Simulation summary

Sc3Pd2 (space group P4/mbm)
functional: r²SCAN
CIELAB lightness: 77
a* coordinate in CIELAB color space: 1
b* value: 16
CIELAB chroma: 16